DFT results

[rev-vdW-DF2] IrF on Ir(211) with 11.0 preadsorbed O atoms per nm², slab cell with a surface area of 1.09 nm² (remark: the layer rearranges into a higher form than its reference, and a lower one may exist; the search may have missed a lower arrangement of the layer): shortest bond from adsorbate Ir to surface Ir = 2.49 Å, Ir-F bond length within the adsorbate = 1.87 Å